DFT results

Within r²SCAN on r²SCAN+rVV10 geometries, intact adsorbed 3-hexyne on surface-hydroxylated (0001) α-Al$_{2}$O$_{3}$ (areal density of bridging OH = 15.3 nm⁻²) (coverage 0.73 per nm²) is found to have an adsorbate-induced VL shift vs. the surface before adsorption of 0.04 eV.

Within r²SCAN on r²SCAN+rVV10 geometries, the adsorbed product of the step Fe(CO)5 → Fe(CO)4* + CO on β-Si$_{3}$N$_{4}$(0001) (6.0 NH$_{2}$/nm², 6.0 NH/nm²) (coverage 0.67 per nm²) (remark: the product may have lower forms) is found to have an adsorbate-induced VL shift vs. the surface before adsorption of 1.11 eV.

Within r²SCAN on r²SCAN+rVV10 geometries, intact adsorbed CH2 on a-HfO$_{2}$ (6.7 OH/nm²) (coverage 0.84 per nm²) (remark: one small patch, and a learned potential made the glass; at best metastable, as a reacted form is lower; a bond of the surface opens) is found to have an adsorbate-induced VL shift vs. the surface before adsorption of 0.02 eV.

Intact adsorbed iPrOH on fluorinated anatase TiO2(101), with 5.2 terminal F and 5.2 bridging F per nm² (coverage 0.86 per nm²) was studied in r²SCAN on r²SCAN+rVV10 geometries, where its adsorbate-induced VL shift vs. the surface before adsorption equals -1.04 eV.

Intact adsorbed 1,3-dimethylimidazol-2-ylidene on SiO$_{2}$(101) (α-cristobalite, OSiMe3: 2.4 nm⁻², OH: 2.4 nm⁻²) (coverage 0.61 per nm²) was studied in r²SCAN on r²SCAN+rVV10 geometries (remark: one of several forms of this termination), where its adsorbate-induced VL shift vs. the surface before adsorption equals -0.66 eV.

Intact adsorbed iPrOH on bare In$_{0.5}$Ga$_{0.5}$As(110) surface (coverage 0.69 per nm²) was studied in r²SCAN on r²SCAN+rVV10 geometries (remark: the alloy is an ordered stand-in), where its adsorbate-induced VL shift vs. the surface before adsorption equals -0.60 eV.